Calculated properties

crystal, space group, system, functional, computed band gap [eV]
YZnSn2, -, "(100) slab, approximately 9 Å thick", HISS, 0.00
Ni2CuAl2, R3m, "(11-20) face, 5.3 Å thick layer", HSE06, 0.00